First-principles data

Al₄FeSc₂Si₂ [No. 139], neutral Ar interstitial (Arᵢ), supercell size: 36 atoms, reference: pure elements | r2SCAN-L (remark: doubtful: it includes the strain energy of another functional's geometry) | defect formation enthalpy ΔH_f: 6.36 eV